| Compound | Space group | System | Theory | Remark | Surface energy [J m⁻²] | measured |
|---|---|---|---|---|---|---|
| CaF2 | Fm-3m | (111) surface, 15.7 Å film | r2SCAN+D4 | - | 0.6 | surface energy 0.45 J/m² (fluorite, single crystal, (111) face, cleavage) |
| tetragonal thorium oxysulfide(100) | P4/nmm | thickness t = 3.9 Å | PBEsol | - | 0.7 | - |
| NbW4 | I4/mmm | (110) surface, 6.7 Å film | MACE-MPA-0 (machine-learned potential) | - | 3.0 | - |
| trigonal ordered Mg0.5Zn0.5Te(11-20) | P3m1 | thickness t = 8.9 Å | PW91 | doubtful: it includes the strain energy of another functional's geometry | 0.3 | - |
| orthorhombic Mo2Si6W(001) | C222 | thickness t = 6.6 Å | PET-OMAD-S (machine-learned potential) | - | 2.0 | - |
| trigonal CdNiSnZn(11-20) | P3m1 | thickness t = 8.4 Å | PBEsol | - | 0.9 | - |
| AlSb | F-43m | (110) surface, 17.6 Å film | PBE | - | 0.5 | - |
| L12 FePd3(111) | - | thickness t = 8.8 Å | PBE | doubtful: it includes the strain energy of another functional's geometry | 1.4 | - |
| orthorhombic Ag2Au3(001) | Immm | thickness t = 14.3 Å | PBE | doubtful: it includes the strain energy of another functional's geometry | 1.0 | - |
| orthorhombic GeO4Ti(010) | Cmmm | thickness t = 12.9 Å | r2SCAN | - | 1.0 | - |
| NbVO5 | Cm | (010) surface, 7.4 Å film | PET-MAD-S 1.6 (machine-learned potential) | - | 0.4 | - |
| body-centered cubic molybdenum(001) | - | thickness t = 9.5 Å | PBE | - | 3.2 | Mo (bcc, Im-3m): mean surface energy 2.2 J/m² |
| BaH2 | Pnma | (100) surface, 16.6 Å film | vdW-DF-cx | doubtful: it includes the strain energy of another functional's geometry | 0.6 | - |
| tetragonal ordered Sn0.5Ge0.5Se0.5Te0.5(110) | P4mm | thickness t = 5.9 Å | TPSS | doubtful: it includes the strain energy of another functional's geometry | 0.1 | - |
| Sc2BiO4Br | P4/mmm | (101) surface, 3.6 Å film | MACE-MPA-0 (machine-learned potential) | - | 0.5 | - |
| matlockite-type ClFSr(100) | P4/nmm | thickness t = 8.3 Å | PBE | - | 0.4 | - |